Crystal	Case	Theory	Remark	Gallium 2p core-level binding energy minus its mean value in the film without defects [eV]
amorphous InGaZnO4	Ga atom (neighbours O at 1.85, 1.86 and 1.97 Å; H at 1.55 Å; nearest metal Ga at 2.99 Å; 1.55 Å from the defect) at interstitial H (charge -1; as H on metal; nearest metals Ga at 1.6 Å, Zn at 2.9 Å, Ga at 3.2 Å, In at 3.2 Å and Ga at 3.3 Å)	LAK ΔSCF on r2SCAN geometries	not checked against measurements; a learned potential made the glass; usually not the lowest form at this charge; without the cell's charged background, about 0.2 eV higher per unit of positive charge	-0.20